Computed values

[r2SCAN+U+rVV10] VSnGa2O4 (C2/m, No. 12): ρ = 5.33 g/cc, energy above the convex hull of competing phases = 193 meV/atom, DOS at EF = 0.24 per eV per atom
[r2SCAN+rVV10] Sn2SiO6 (P4_2/mnm, No. 136): ρ = 6.38 g/cc, energy above the convex hull of competing phases = 104 meV/atom, atomisation energy per atom = 5.42 eV atom⁻¹
[r2SCAN+rVV10] La2Yb2Te5 (Pnma): ρ = 6.93 g/cc, energy above the convex hull of competing phases = 75 meV/atom, atomisation energy per atom = 4.62 eV atom⁻¹, DOS at EF = 0.53 per eV per atom
[r²SCAN] TiHfSr4O8 (Pbam, No. 55): ρ = 5.85 g/cc, energy above the convex hull of competing phases = 102 meV/atom, atomisation energy per atom = 6.23 eV atom⁻¹
[r²SCAN] V3Fe4Ga (Im-3m): ρ = 7.30 g/cc, energy above the convex hull of competing phases = 136 meV/atom, atomisation energy per atom = 4.48 eV atom⁻¹, DOS at EF = 1.01 per eV per atom
[r²SCAN] Cu2MnCr2WSr3 (P-3m1, No. 164): ρ = 5.20 g/cc, energy above the convex hull of competing phases = 159 meV/atom, atomisation energy per atom = 3.37 eV atom⁻¹, DOS at EF = 0.45 per eV per atom
[r2SCAN+U] MnF3 (C2/c, No. 15): ρ = 3.67 g/cc, energy above the convex hull of competing phases = -82 meV/atom [lab value: density = 3.701 g/cm³ (monoclinic, VF3 type, powder, 291 K, X-ray diffraction)]
[r2SCAN+rVV10] GaGe2Sb (Pmma): ρ = 5.44 g/cc, energy above the convex hull of competing phases = 106 meV/atom, atomisation energy per atom = 3.48 eV atom⁻¹, DOS at EF = 0.05 per eV per atom